DFT results

Compound & Space group & Method & Bulk modulus [GPa] \\
\hline
Sn2Ge4SeTe5 & P3m1 & r²SCAN & 30 \\
GaMnHf & I4mm & r²SCAN & 159 \\
NiCoCu$_{10}$ & I4/mmm & PET-OMat-S (machine-learned potential) & 151 \\
Y$_2$SeH$_4$ & R$\bar{3}$m & HSEsol & 91 \\
Cd$_5$S$_3$SeTe & R3m & GGA-PBEsol & 54 \\
PoTeSe$_4$ & C2 & rVV10 & 30 \\
B$_4$N$_2$PAs & Pmm2 & PET-MAD-S 1.6 (machine-learned potential) & 222 \\
PdAl & R-3m & PET-OMAD-S (machine-learned potential) & 154 \\
Au5Pb & R32 & MACE-MPA-0 (machine-learned potential) & 87 \\
Au$_2$MoTa & Pmmm & GGA-PBEsol & 229 \\
PdTiZr & I4mm & GGA-PBEsol & 143 \\
YAgTe$_2$ & R3m & PET-OMat-S (machine-learned potential) & 12 \\